DFT results

Within r2SCAN, LaZnSbO (P4/nmm) is found to have a bulk modulus B_0 of 66 GPa. Within r2SCAN+D4, CdC₂N₂H₁₀Cl₄ (P2₁/c) is found to have a bulk modulus B_0 of 28 GPa. Within r2SCAN, Mg₅Rh₆Ge (Immm) is found to have a bulk modulus B_0 of 141 GPa. Sc₁₇B₃₆Sb (R3̄m) was studied in r2SCAN, where its bulk modulus B_0 equals 189 GPa. Within r2SCAN, YCuSn2 (P4/nmm) is found to have a bulk modulus B_0 of 70 GPa. Within r2SCAN, ZnScCrS₄ (Imma) is found to have a bulk modulus B_0 of 87 GPa. Within r2SCAN+U, Ca₃Co₁₆MnO₃₂ (P1) is found to have a bulk modulus B_0 of 107 GPa. lithium orthogermanate (Li₄GeO₄) (Cmcm) was studied in r2SCAN, where its bulk modulus B_0 equals 91 GPa. Ca2Os3B5 (C2) was studied in r2SCAN, where its bulk modulus B_0 equals 162 GPa. NiGeTeO6 (P-31c) was studied in r2SCAN+U+rVV10, where its bulk modulus B_0 equals 167 GPa. Within r2SCAN, zinc-blende gallium arsenide (F4̄3m) is found to have a bulk modulus B_0 of 72 GPa. When GaAs (F-43m) is measured, the bulk modulus is 75.5 GPa. La₂OBr₂ (P3̄m1) was studied in r2SCAN+rVV10, where its bulk modulus B_0 equals 36 GPa. cubic hafnium(IV) nitride was studied in r2SCAN, where its bulk modulus B_0 equals 216 GPa. When Hf3N4 (I-43d) is measured, the bulk modulus is 250 GPa (cubic Th3P4 type, approximate, preliminary, pressure derivative fixed at 4). Within r2SCAN+rVV10, HgGeSb₂ (I4̄2d) is found to have a bulk modulus B_0 of 50 GPa. Sc₃FeGe₃ (C2/m) was studied in r2SCAN, where its bulk modulus B_0 equals 99 GPa. Within r2SCAN, SrCu4Al6 (P-6m2) is found to have a bulk modulus B_0 of 96 GPa.